## Ba2AgCuS4 (space group P4/mmm)
r2SCAN results
remark: without LO-TO splitting
top zone-centre optical mode: 287 cm⁻¹

## HgZn3SeTeS2 (space group Pmm2)
PBEsol results
V/N: 23 Å3/atom

## Al4NPSbAs (space group I-4)
PBEsol results
E_form: -0.5 eV atom⁻¹

## Pt7Ag (space group Fm-3m)
TM results
near-Fermi-level density of states (DOS, window half-width ≈ 0.2 eV): 1.251 states/eV per atom

## wurtzite-kesterite CZSiS, (100)-plane biaxial strain: +2.4%, cell clamped out of plane
HSE06 results
calculated band-gap energy: 2.8 eV
lab value: unstrained Cu2ZnSiS4 (β): optical gap 3.2 eV (powder, approximate, edge from α/β mixture, diffuse reflectance)

## TaV2SiC4 (space group P3m1), biaxial ε∥ = +1%, (10-10) plane
r2SCAN results
c: 10.79 Å
calculated density: 6.263 g/cm³
avg. NN distance rNN: 1.949 Å
shortest C nearest-neighbour distance: 1.910 Å
longest C bond length in the first coordination shell: 2.071 Å
strain component in the direction normal to (10-10): -0.770 %

## Cs6H4IBr (space group C2/m)
r2SCAN results
V/N: 39 Å3/atom

## Cs2NaInBr5Cl (space group I4mm)
r2SCAN results
remark: doubtful
hole conductivity effective mass (directional harmonic mean): 1.296 m_0

## Ni4SnSiO8 (space group F-43m), pressurized to 4 GPa
vdW-DF results
calculated band-gap energy: 0.8 eV

## Al4PAs3 (space group P-4m2)
r2SCAN results
electron band mass: 0.31 m_0

## Cs3AuCl2 (space group I4/mmm)
HSE06 results
frequency of the lowest Γ-point optical mode (negative values denote imaginary frequencies): 20.24 cm⁻¹

## Ba2SrMgAg2 (space group I4/mmm)
PBEsol results
calculated band-gap energy: 0.0 eV